Calculated properties

Crystal & Case & Method & Remark & Thermodynamic charge-state transition energy (+3/+2) from the valence band top of Al0.25Ga0.75N [eV] & Thermodynamic charge-state transition energy (+2/+1) from the valence band top of Al0.25Ga0.75N [eV] & Thermodynamic charge-state transition energy (+1/0) from the valence band top of Al0.25Ga0.75N [eV] \\
\hline
a Ga vacancy near the interface of Si3N4 on the polar faces of Al0.25Ga0.75N & 5.8 Å into the Al0.25Ga0.75N from interface 1, the metal face, (0001), of Al0.25Ga0.75N against Si3N4, at a site bonded to 4 N & HISS & one site in one model; a metastable level in HSE06; the defect moves or rebonds away from this site; the same calculation in HSE06 missed its lab check & 1.45 & 1.59 & 0.74 \\